[r²SCAN ΔSCF on r²SCAN+rVV10 geometries] a-SiO2 (4.1 OH/nm²), C atom (in C4H11OSi; bonded to 2 H, O and C) of the adsorbed product of the step O-H* + SiMe3(OEt) → O-SiMe2(OEt)* + CH4, 0.69 nm⁻² coverage (remark: not checked against measurements; one small patch, and a learned potential made the glass; the surface is metastable, as it has a lower form; the product may have lower forms): core-level C 1s binding-energy shift (relative to C bonded to 2 H, O and C in gaseous SiMe3(OEt)) = 0.02 eV, initial-state part of the C 1s shift (relative to C bonded to 2 H, O and C in gaseous SiMe3(OEt)) = 0.76 eV, final-state (screening) part of the C 1s shift (relative to C bonded to 2 H, O and C in gaseous SiMe3(OEt)) = -0.74 eV